DFT results

When α-CF4 [C2/c] (at 0.5 GPa) is calculated with HSE06+D3, the maximum first-shell bond length around fluorine is 1.325 Å and the volume strain εV is -6.123 %. When Sc3SbIn2F14 [Imm2, orthorhombic] (under an applied pressure of 20 GPa) is calculated with r²SCAN, the maximum first-shell bond length around fluorine is 2.502 Å and the volume strain εV is -16.40 %. When C6H2F4O2 [P2_1/c, monoclinic] ((010) biaxial strain, ε = +2%) is calculated with r2SCAN+D3(BJ), the maximum first-shell bond length around fluorine is 1.340 Å and the (010) out-of-plane strain is -2.569 %. When PtNO2F6 [Cmmm, orthorhombic] (uniaxial strain ∥ [010]: -0.8%) is calculated with r2SCAN+D3(BJ), the maximum first-shell bond length around fluorine is 1.911 Å and the average Poisson strain is 0.294 %.